DFT results

We ran DFT (r2SCAN) on 4H-Ag in P6$_{3}$/mmc, No. 194 (applied [1$\bar{1}$00]–[11$\bar{2}$0] shear of +4.5%) and found that its density of states within about 0.2 eV of the Fermi level is 0.264 states/eV per atom, its mean Fermi velocity is 14.41 10⁵ m/s, its energy relative to the unstrained cell is 2.494 meV/atom and its shear stress is 1.412 GPa. We ran rev-vdW-DF2 on Y2AuCd in Fm-3m and found that its density of states within about 0.2 eV of the Fermi level is 0.812 states/eV per atom and its mean Fermi velocity is 3.884 10⁵ m/s. We ran DFT (PBEsol) on WRu8 in I4/mmm (+3% shear strain between [001] and [110]) and found that its density of states within about 0.2 eV of the Fermi level is 1.069 states/eV per atom, its energy relative to the unstrained cell is 9.375 meV/atom and its shear stress is 7.331 GPa. When Ti$_{3}$NbFe in C2/m, No. 12 is calculated with DFT (r2SCAN), the density of states within about 0.2 eV of the Fermi level is 0.968 states/eV per atom.